When a sheet of MoTe2 (P-6m2) (2 layers) is calculated with r2SCAN+rVV10, the hole conductivity effective mass (directional harmonic mean) is 0.628 m_0.
We ran r2SCAN+D3(BJ)-ATM on triclinic ordered ReS0.5Te1.5 (P-1) and found that its hole conductivity effective mass (directional harmonic mean) is 0.559 m_0.
We ran SCAN on monoclinic HfO4S4TiZr2 (C2) and found that its hole conductivity effective mass (directional harmonic mean) is 0.352 m_0.
When CsRbK2PdPtTe4 (P1) is calculated with HSE06, the hole conductivity effective mass (directional harmonic mean) is 0.543 m_0 and the energy of mixing ΔE_mix (reference states: CsRbK2Pt2Te4 and CsRbK2Pd2Te4, both in space group C2) is 1.775 meV per atom.
When monoclinic Br2ClI (C2/m) is calculated with vdW-DF, the hole conductivity effective mass (directional harmonic mean) is 1.702 m_0, the G_VRH is 3.48 GPa, the Hill Young's modulus EH is 9.10 GPa, the Γ-point frequency of the computational cell's topmost phonon branch is 225.8 cm⁻¹, the energy of mixing ΔE_mix (reference states: BrCl and BrI, both in space group Cmcm) is -13.54 meV per atom and the Poisson's ratio from the Hill-averaged bulk and shear moduli is 0.308.
When Cd6S5Te (C2) is calculated with WC, the hole conductivity effective mass (directional harmonic mean) is 0.253 m_0.
When Sc3InGaN5 (Imm2) is calculated with r²SCAN, the hole conductivity effective mass (directional harmonic mean) is 0.519 m_0.
When monoclinic Al4AsGaP4 (Cm) is calculated with TM, the hole conductivity effective mass (directional harmonic mean) is 0.359 m_0.